Calculated properties

crystal & space group & case & theory & remark & result & observed \\
\hline
Rh4Ga13(20-1) slab & #12 & - & r2SCAN & perhaps lowered by a distortion & specific surface energy 0.70 J/m^2 & - \\
LiCuGa2Te4 & I-4 & neutral Cu vacancy, Cu-rich & r²SCAN+rVV10 & - & E_f 0.47 eV & - \\
Pr2Co14Al3(0001) slab & #166 & - & r2SCAN & - & specific surface energy 1.79 J/m^2 & - \\
AlTaO4 & #12 & - & r2SCAN & - & hole polaron level above the VBM 2.07 eV; EST(h⁺) 0.71 eV & - \\
Na6Pb3P4S16 & #160 & - & r2SCAN & - & hole polaron level above the VBM 1.05 eV; EST(h⁺) 0.25 eV & - \\
LaNi6Ge4 & P-6m2 & - & r2SCAN & - & crystallographic density Dx 8.44 g cm⁻³; energy relative to competing phases 42 meV per atom; cohesive energy (E_coh) 4.74 eV/atom; D(EF) 0.59 per eV per atom & - \\
YAu4Zn6 & P-6m2 & (10-10) surface & r2SCAN & - & specific surface energy 1.05 J/m^2 & - \\
Ga7Ta8ReF48 & P1 & - & r2SCAN & - & average volume per atom 17.1 Å3/atom & - \\
HfTaAl6 & #123 & - & r2SCAN & - & K0 128 GPa & - \\
YCrTeO6 & #163 & - & HSE06 & - & computed Eg 4.48 eV & - \\
η-Ta2N3 & #62 & - & PBEsol & - & formation energy per atom -1.22 eV/atom & - \\
HfCuGe(11-21) slab & #189 & - & learned potential, on a structure that it relaxed and DFT didn't & - & E_ads of CO (MLIP energy and geometry, no DFT relaxation) -1.89 eV & - \\
Lu8Bi7VO32 & #5 & - & r²SCANh & - & magnetic moment 0.00 μB per atom & - \\
trigonal In2S3 & - & - & r²SCAN+rVV10 & - & interlayer slip barrier per unit area 1.98 meV/Å^2 & - \\
Sc3PbC(310) slab & #221 & - & r²SCAN+rVV10 & - & specific surface energy 1.80 J/m^2 & - \\
Sc6SeO12 & #148 & - & r2SCAN & - & K0 184 GPa & - \\
AgMg2InS4 & #121 & - & HSE06 & - & computed Eg 2.85 eV & - \\
Rb2S3 & #36 & - & r²SCAN+rVV10 & - & crystallographic density Dx 3.01 g cm⁻³; energy relative to competing phases -42 meV per atom; cohesive energy (E_coh) 3.14 eV/atom & density = 2.68 g/cm³ \\
BeGa2GeN4 & #121 & - & HSE06 & - & computed Eg 3.85 eV & - \\
CaZr4(PO4)6(11-20) slab & #148 & - & r²SCAN+rVV10 & - & semilocal ionization energy 9.96 eV; electron affinity Eea calculated with a semilocal XC functional 4.87 eV & - \\
Y3BiO6 & #148 & - & r2SCAN & - & modulus of elasticity in shear 56 GPa; elastic modulus (E) 148 GPa & - \\
Lu2Rh3Ge & #166 & - & r2SCAN & - & modulus of elasticity in shear 63 GPa; elastic modulus (E) 167 GPa & - \\
Zr48IrSi15 & #1 & - & r2SCAN & - & crystallographic density Dx 6.26 g cm⁻³; energy relative to competing phases 32 meV per atom; cohesive energy (E_coh) 6.06 eV/atom; D(EF) 0.96 per eV per atom & - \\
Mn2Ni5Ge & #55 & neutral Mn vacancy (V_Mn), Mn-rich & r2SCAN & - & E_f 2.05 eV & - \\
AgAu4Sn & #12 & - & r2SCAN & - & modulus of elasticity in shear 19 GPa; elastic modulus (E) 53 GPa & - \\
Ni4Nb2O9 & #60 & - & r2SCAN & - & largest atomic magnetic moment 1.60 Bohr magnetons; magnetic polarization J 0.00 T; energy advantage of parallel spin alignment over the best alternative arrangement -25 meV per magnetic atom & - \\
ScVO4(010) slab & #13 & - & r2SCAN & - & specific surface energy 0.30 J/m^2 & - \\
MgHg2CdTe4 & #121 & interstitial H atom (H_i) & the study of a defect in HSE06 (with r²SCAN+rVV10's lattice and size correction) & - & HSE06 ΔE_form(H_i, q = +1) at the top of the valence band with the chemical potential taken from H2 gas 0.82 eV & - \\
Sc3SbTe2 & #166 & - & r²SCAN+rVV10 & - & K0 71 GPa & - \\
Zr6AuIn & #200 & - & r2SCAN & - & formation energy per atom -0.34 eV/atom & - \\
TmBiTe3 & #160 & - & r²SCAN+rVV10 & - & average volume per atom 33.9 Å3/atom & - \\
V6MnGa(01-18) slab & #166 & - & r2SCAN & - & E_vac − EF 4.60 eV & - \\